First-principles data

intermetallic CaHf3Pd2 (P4/mmm, no. 123), (001)-oriented surface; r²SCAN; surface energy per unit area 0.95 J m⁻²
intermetallic SrCu3Zn2 (P6/mmm, no. 191), (10-10)-oriented surface; r²SCAN; surface energy per unit area 0.94 J m⁻²
intermetallic La2ThBi3 (I4/mmm, no. 139), (001)-oriented surface; r2SCAN+rVV10; surface energy per unit area 0.67 J m⁻²
ZrMoP (zirconium molybdenum phosphide) (P-62m, no. 189), (11-21)-oriented surface; PBE; surface energy per unit area 2.12 J m⁻²
K3Cu4Se4 (potassium copper selenide) (P2/m, no. 10), (101)-oriented surface, another cut; PBE; surface energy per unit area 0.39 J m⁻²
3R-tungsten disulfide (R3m, no. 160), (0001)-oriented surface; r2SCAN+rVV10; surface energy per unit area 0.19 J m⁻²
Li2Al3TaO8 (lithium aluminum tantalum oxide) (R-3m, no. 166), (01-12)-oriented surface; r²SCAN; surface energy per unit area 1.35 J m⁻²
KLaRuSi (potassium lanthanum ruthenium silicide) (P4/nmm, no. 129), (001)-oriented surface; r2SCAN+rVV10; surface energy per unit area 0.28 J m⁻²
LaPtGe (I41md), (110) surface; r²SCAN; surface energy per unit area 1.09 J m⁻²
KAuTe (potassium gold telluride) (P6_3/mmc, no. 194), (11-22)-oriented surface; r2SCAN+rVV10; surface energy per unit area 0.40 J m⁻²
La2ThN3 (lanthanum thorium nitride) (I4/mmm, no. 139), (110)-oriented surface; PBE; surface energy per unit area 0.67 J m⁻²
intermetallic Ta2NbBi (I4/mmm, no. 139), (001)-oriented surface; r2SCAN+rVV10; surface energy per unit area 0.24 J m⁻²
intermetallic Hf2IrPt5 (P-62m, no. 189), (11-20)-oriented surface; r²SCAN; surface energy per unit area 2.11 J m⁻²
Cs2YbI4 (cesium ytterbium iodide) (I4/mmm, no. 139), (001)-oriented surface; r2SCAN+rVV10; surface energy per unit area 0.12 J m⁻²
Ba3TiTe5 (Imm2), (101) surface; r2SCAN+rVV10; surface energy per unit area 0.54 J m⁻²
Ca4Cu2ZnSi3 (calcium copper zinc silicide) (P2_1/m, no. 11), (100)-oriented surface; r²SCAN; surface energy per unit area 0.49 J m⁻²